Calculated properties

Calculations on monoclinic Ga3AlAsP2Sb (Cm, No. 8) with B3LYP (remark: doubtful: it includes the strain energy of another functional's geometry) yield an energy of mixing ΔE_mix (reference states: Ga3AlAs3Sb and Ga3AlP3Sb, both in space group R3m) of 1.314 meV atom⁻¹.